Computed values

Compound & Case & Functional & Remark & d(Mo–Ge) of the new bond in the product [angstrom] & d(Cl–Si) of the new bond in the product [angstrom] \\
\hline
Si0.5Ge0.5(100), with OH on each dimer's Si and H on its Ge, on alternate sides of the row & reaction MoOCl4 → MoOCl3* + Cl* (opening one of the surface's Si-Ge bonds), 1.22 nm² cell & r2SCAN+rVV10 & one random arrangement of the alloy & 2.66 & 2.07 \\